Simulation summary

HSE predicts that a (101)-oriented ordered Ta0.8Nb0.2Mo surface in P4/mmm (slab thickness = 9.4 Å) (remark: doubtful: it includes the strain energy of another functional's geometry) has a γ_surf of 3.39 J m⁻².

GGA-PBEsol predicts that a (11-20)-oriented SnGe8C surface in R3m (slab thickness = 7.9 Å) has a γ_surf of 0.71 J m⁻².

GGA-PBEsol gives a (100)-oriented ZrSbSe surface in Immm (slab thickness = 9.4 Å) a γ_surf of 1.16 J m⁻².

SevenNet-l3i5 (machine-learned potential) predicts that the (001) surface of PdAuCu3 in C2/c (8.7 Å film) has a γ_surf of 1.09 J m⁻².

LDA predicts that a (10-10)-oriented Mg3IrCu2 surface in P-3m1 (slab thickness = 3.8 Å) (remark: doubtful: it includes the strain energy of another functional's geometry) has a γ_surf of 1.33 J m⁻².

GGA-PBEsol gives a (100)-oriented potassium sulfhydrate surface in Cmcm (slab thickness = 7.0 Å) a γ_surf of 0.20 J m⁻².

HISS gives a (11-20)-oriented ilmenite-type nickel titanium trioxide surface (slab thickness = 5.0 Å) (remark: not the ground state; doubtful: it includes the strain energy of another functional's geometry) a γ_surf of 1.50 J m⁻².

vdW-DF2 gives a (001)-oriented ScTiNi surface in Pnma (slab thickness = 11.0 Å) (remark: doubtful: it includes the strain energy of another functional's geometry) a γ_surf of 1.52 J m⁻².